{"formula": "wurtzite ZnO", "sg": "P63mc", "case": "N on O's site next to a vacancy of O, charge +1", "xc": "DFT-r2SCAN", "remark": "such values missed their lab check", "initial-state O 1s binding-energy shift from the perfect crystal (mean over 2 atoms 3.6 Å from the defect's centre) [eV]": 0.67, "initial-state O 1s binding-energy shift from the perfect crystal (one atom 4.0 Å from the defect's centre) [eV]": 0.11, "initial-state O 1s binding-energy shift from the perfect crystal (mean over 2 atoms 4.3 Å from the defect's centre) [eV]": 0.67, "initial-state O 1s binding-energy shift from the perfect crystal (mean over 2 atoms 4.6 Å from the defect's centre) [eV]": 0.62}
{"formula": "IGZO (InGaZnO4)", "sg": "#10", "case": "vanadium replacing Ga, +2 charge state, Ga and Zn arranged in ordered rows", "xc": "DFT-r2SCAN", "remark": "such values missed their lab check", "initial-state O 1s binding-energy shift from the perfect crystal (one atom 1.7 Å from the defect's centre) [eV]": 1.92, "initial-state O 1s binding-energy shift from the perfect crystal (one atom 1.8 Å from the defect's centre, the lower in value of 2 sorts there) [eV]": 1.49, "initial-state O 1s binding-energy shift from the perfect crystal (mean over 2 atoms 1.8 Å from the defect's centre, the higher in value of 2 sorts there) [eV]": 1.71, "initial-state O 1s binding-energy shift from the perfect crystal (one atom 2.2 Å from the defect's centre) [eV]": 0.98, "initial-state O 1s binding-energy shift from the perfect crystal (one atom 3.9 Å from the defect's centre) [eV]": 0.88}